[r2SCAN] CoZnGa in P4/nmm, no. 129: bulk modulus B_0 = 136 GPa
[r2SCAN+rVV10] ZnTcO₃F₃ in R3, no. 146: bulk modulus B_0 = 40 GPa
[r2SCAN] CsBeNbSe₄ in I4̄, no. 82: bulk modulus B_0 = 14 GPa
[r2SCAN] VOsIrZn in P4/nmm, no. 129: bulk modulus B_0 = 279 GPa
[r2SCAN] La4Rh7Ga6 in Im-3m: bulk modulus B_0 = 102 GPa
[r2SCAN] FePd₆Pt₄Cd in P4/mmm, no. 123: bulk modulus B_0 = 197 GPa
[r2SCAN+rVV10] NaLaOTe in P4/nmm, no. 129: bulk modulus B_0 = 56 GPa
[r2SCAN+rVV10] orthorhombic SiS2 in Ibam: bulk modulus B_0 = 17 GPa
[r2SCAN] HgW₂Se₂S₂ in R3̄m, no. 166: bulk modulus B_0 = 38 GPa
[r2SCAN] Cu₄Hf₇S₁₆ in R3̄m, no. 166: bulk modulus B_0 = 78 GPa
[r2SCAN] Sc₂Ir₃Al₉ in C2/c, no. 15: bulk modulus B_0 = 145 GPa
[r2SCAN] Mg₂Nb₂C in P3̄m1, no. 164: bulk modulus B_0 = 98 GPa
[r2SCAN] Si3As4O12 in I-43d: bulk modulus B_0 = 24 GPa
[r2SCAN] WPtSi₄ in Cmce, no. 64: bulk modulus B_0 = 165 GPa
[r2SCAN] ordered Sc₀.₈In₀.₂N in I4/m, no. 87: bulk modulus B_0 = 207 GPa
[r2SCAN] Ac₄Ti₃O₁₂ in I4/mmm, no. 139: bulk modulus B_0 = 131 GPa
[r2SCAN+rVV10] ordered Cs₀.₅Li₀.₅Sn in R3̄m, no. 166: bulk modulus B_0 = 22 GPa
[r2SCAN+rVV10] Tl3Ga3SiSe8 in P-42c: bulk modulus B_0 = 29 GPa
[r2SCAN+rVV10] PbSn9O20 in P2/c: bulk modulus B_0 = 195 GPa
[r2SCAN] Ca₃Co₂PdN₂ in P4̄m2, no. 115: bulk modulus B_0 = 93 GPa
[r2SCAN+rVV10] LiAsO₃ (lithium metaarsenate) in Pnna, no. 52: bulk modulus B_0 = 153 GPa
[r2SCAN] Ni₂RhO₆ in P4₂/mnm, no. 136: bulk modulus B_0 = 235 GPa
[r2SCAN] TlTa6Se8 in P-6: bulk modulus B_0 = 90 GPa
[r2SCAN] TbVSi in P4/nmm: bulk modulus B_0 = 101 GPa
[r2SCAN+U] Y4Cu2O9 in P-421c: bulk modulus B_0 = 144 GPa
[r2SCAN] Ba₂CeBiO₆ in P1̄, no. 2: bulk modulus B_0 = 116 GPa
[r2SCAN] Cu₂₇Pb₂Sn₂₄Bi₄ in C2/m, no. 12: bulk modulus B_0 = 74 GPa
[r2SCAN] Cs₃W₂Si₂N₈ in I4̄2d, no. 122: bulk modulus B_0 = 132 GPa
[r2SCAN] Ni₃RhTe₂ in P4mm, no. 99: bulk modulus B_0 = 139 GPa
[r2SCAN] NiP2 in Pnma: bulk modulus B_0 = 123 GPa
[r2SCAN] LaPd2 in P-62m: bulk modulus B_0 = 96 GPa
[PBEsol] CsSc3O5 in Pmmm: bulk modulus B_0 = 87 GPa